Simulation summary

- Sc5Au4Zn (P4/mmm): r²SCAN mean atomic volume 19.2 Å3/atom
- monoclinic Y₆TeSe₅ (#12): r2SCAN+rVV10 DOS at the Fermi level 0.42 per eV per atom
- tetragonal Zr₂Ti₂BiAs (#107): r²SCAN unsigned on-site spin magnetic moment (Ti, w/ SOC) 0.34 Bohr magnetons
- DyCuCd (P-62m): r²SCAN free-carrier plasma frequency 4.28 eV, root-mean-square Fermi velocity 5.11 ×10⁵ m/s, figure of merit ρ_0λ 14.8 ×10⁻¹⁶ Ω m², ω_p,min 3.69 eV, highest plasma frequency ω_p in any direction 5.26 eV, ρλ product along the best axis 8.98 ×10⁻¹⁶ Ω m²
- tetragonal SrAgZnSi₂ (#119): r²SCAN average Bader volume of Sr 18.0 Å³, average Bader volume of Ag 20.9 Å³, average Bader volume of Zn 16.1 Å³, average Bader volume of Si 21.4 Å³
- Sc2Al3Ge (R-3m): r²SCAN Sc 3d PDOS per atom integrated over occupied states 1.9, occupied Sc 3d band center relative to the Fermi level -1.76 eV, Al 3p PDOS per atom integrated over occupied states 2.3, occupied Al 3p band center relative to the Fermi level -3.98 eV, Ge 4s PDOS per atom integrated over occupied states 1.3, occupied Ge 4s band center relative to the Fermi level -9.17 eV
- monoclinic CrTiO₄ (#13): r2SCAN+U 11 component of the elastic stiffness tensor in Voigt notation 331 GPa, 12 component of the elastic stiffness tensor in Voigt notation 189 GPa, 13 component of the elastic stiffness tensor in Voigt notation 184 GPa, 22 component of the elastic stiffness tensor in Voigt notation 375 GPa, 23 component of the elastic stiffness tensor in Voigt notation 151 GPa, 33 component of the elastic stiffness tensor in Voigt notation 413 GPa
- Ir2ZrGa (I4/mmm): r²SCAN incompressibility 227 GPa